Calculated properties

compound & space group & case & theory & remark & result & experimental value \\
\hline
V3Co & Pm-3n & Ru substituting for V, 1 in 24 & LDA & - & density of electronic states g(E) within roughly 0.4 eV on either side of the Fermi level 1.131 states/eV per atom & - \\
c-Zr3N4 & I-43d & Rh_Zr, 16.7% Rh doping & HSE06 & doubtful & calculated largest spacing between adjacent energy levels near the Fermi level 0.678 eV & undoped Zr3N4 (cubic Th3P4 type, I-43d): band gap = 1.6 eV (direct; spectroscopy combined with theory, soft X-ray spectroscopy) \\